Calculated properties

ZrNi3(10-10)/ZnGeN2(100) interface; r²SCAN+rVV10 with HSE06 band edges (remark: this method failed a lab check: a barrier's change between two metals on one substrate); electron barrier height: 1.64 eV; hole barrier height: 1.63 eV
SrGe/Ge(001) Schottky junction; r2SCAN; interface energy E_int: 0.33 J/m^2